DFT results

ordered Mg0.25Hg0.75O (Pm) was studied in r2SCAN, where its theoretical band-gap energy equals 0.0 eV.
BaCa3Al2Nb2O12 (I4mm) was studied in r2SCAN, where its average volume per atom equals 12 Å^3/atom.